DFT results

Compound	Space group	Method	Remark	Magnetic moment per atom [μ_B/atom]
ZrNH	F-43m, no. 216	DFT-r2SCAN	-	0.00
Ba3MgTe4	I-43m	DFT-PBE	-	0.00
CdZn3S4	P-43m, no. 215	HSEsol	-	0.00
MgB2C2	P-3m1, no. 164	DFT-r2SCAN	-	0.00
W2Ni3Si	P6_3/mmc, no. 194	DFT-PBE	-	0.00
LiAgCrF6	C2, no. 5	r²SCAN+U	-	0.22
Ba2Pb5Bi	I4/mmm	DFT-r2SCAN	-	0.00
lanthanum dialuminide	I4_1/amd, no. 141	DFT-r2SCAN	-	0.00
BaSbO2Cl	Cmcm, no. 63	rev-vdW-DF2	-	0.00
sodium hafnate	C2/m, no. 12	DFT-PBE	-	0.00
Na2HoSi2	I4/mmm, no. 139	DFT-r2SCAN	4f moments left out	0.00
Re2Si	I4/mmm, no. 139	DFT-PBE	-	0.00